Simulation summary

When C1 V2 (space group P-3m1, No. 164) ((11-20) plane strained biaxially by +2%, remaining dimensions unchanged) is calculated with r²SCAN, the average Fermi velocity is 2.279 10⁵ m/s, the energy difference ΔE with respect to the unstrained lattice is 14.74 meV/atom and the half-trace of the in-plane stress tensor (compression negative) is 10.43 GPa.

We ran r²SCAN on Cd1 Mg1 Se3 Zn1 (space group P63mc, No. 186) (at 1.5 gigapascals) and found that its theoretical E_gap is 1.69 eV.

When Al1 Cs2 H5 (space group P4/mmm, No. 123) is calculated with DFT-LDA, the theoretical E_gap is 1.87 eV.

We ran GGA-PBEsol on Br6 Rb1 V1 (space group F-43m, No. 216) and found that its median optical transition energy is 0.958 eV, its Hill-averaged Poisson ratio is 0.381, its isotropic aggregate VP is 1.827 km/s, its polycrystalline transverse sound velocity is 0.800 km/s and its Debye temperature derived from elastic moduli is 83.88 K.